| formula | case | theory | remark | initial-state Ga 1s core-level shift (CLS) from the mean Ga binding energy in the defect-free film [eV] | initial-state ΔBE(Ga 1s) vs. the same atom without the defect [eV] |
|---|---|---|---|---|---|
| InGaZnO4 with an amorphous structure | Ga atom (bonded to 4 O; 3.92 Å from the defect) at an O vacancy (charge +2; the missing O was bonded to 2 In and 1 Zn; nearest metals In at 2.2 Å, Ga at 2.4 Å, Zn at 2.7 Å, Ga at 3.0 Å and In at 3.0 Å) | DFT (r2SCAN) | not checked against measurements; a learned potential made the glass; without the cell's charged background, about 0.2 eV higher per unit of positive charge; with the core hole its sign may differ | -0.03 | -0.35 |